1. indium gallium zinc oxide (ZnInGaO₄) (R3m), As dopant on a Ga site, ordered cell, q = +2, no phonon-electron scattering, n_def = 1e20 cm⁻³, isotropic average: r²SCAN + T-matrix and Boltzmann transport (remark: this method missed its lab check on dopants that give free carriers; the defect's scattering is probably a little low; the real, disordered material conducts heat much less well) LTC at room temperature with a 20 nm boundary MFP 5.18 W/m·K, LTC at room temperature with a 100 nm boundary MFP 9.18 W/m·K, LTC at room temperature with a 1000 nm boundary MFP 15.7 W/m·K